First-principles data

We ran r2SCAN on a (101)-oriented surface of TmRhGe [#62] and found that its molecular CH4 adsorption energy (DFT, r2SCAN) is -0.26 eV.
We ran r2SCAN on Pb2ZnTeF4 [#31] and found that its shear modulus G is 19 GPa and its Young's modulus of elasticity is 49 GPa.
When a (110)-oriented surface of Si2BC2P [#36] is calculated with r2SCAN, the E_surf is 2.52 J m-2.
When Y7Sc4AlN12 [Cm] is calculated with HSEsol, the average volume per atom is 12.8 Å³/atom.
When a (110)-oriented surface of NbAs [#109] is calculated with r2SCAN+rVV10, the electron work function is 4.04 eV.
When TiSiS [#62] is calculated with r2SCAN, the net magnetization is 0.00 Bohr magnetons per atom.
When Ti2FeCo3GaGe [#156] is calculated with r2SCAN, the bulk modulus B is 154 GPa.
When Ta2Co5Ir [#123] is calculated with r2SCAN, the net magnetization is 0.46 Bohr magnetons per atom.
We ran r2SCAN on HfTa3Co2 [#42] and found that its average volume per atom is 15.8 Å³/atom.
We ran r2SCAN on zavaritskite (BiOF) and found that its bulk modulus B is 101 GPa.
We ran the study of adsorption in HSE06+D4 (starting from r2SCAN's structures) on a (20-1)-oriented surface of Ni3CoTe8 [#12] and found that its adsorption energy ΔE_Cl calculated with HSE06+D4 is 0.06 eV.
We ran r2SCAN0 on Sr16AuZr7O32 [P-1] and found that its D_calc is 5.40 g/cm³.
When a (201)-oriented surface of Ba2ScSbO3 [#129] is calculated with r2SCAN+rVV10, the electron work function is 2.16 eV.
We ran r2SCAN on TiRuGe [#62] and found that its formation energy per atom is -0.64 eV atom⁻¹.
When Co3Ni2Pt4 [#12] is calculated with r2SCAN, the formation energy per atom is -0.07 eV atom⁻¹.
We ran r2SCAN on Co5ZnAl4 [P4/mmm] and found that its average volume per atom is 11.4 Å³/atom.